an optimally tuned hybrid gives scandium aluminate perovskite in Pnma a calculated band-gap energy of 7.63 eV.

r²SCAN+rVV10 gives Sr2Ga3 in Cmcm a G-modulus of 29 GPa and an E-modulus of 69 GPa.